Computed values

formula, system, method, remark, F 1s core-level binding energy shift ΔEB referenced to F in the 1.84 Å F–Ta bond of the free TaF5 molecule [eV]
"hydroxylated α-Al2O3(0001), with 15.3 bridging OH per nm²", "F atom (bonded to Ta; accepting an H bond from O; one of 5 alike) of intact adsorbed TaF5, coverage 0.73 per nm²", PBEsol ΔSCF on r²SCAN+rVV10 geometries, not checked against measurements; a bond of the surface opens, -3.25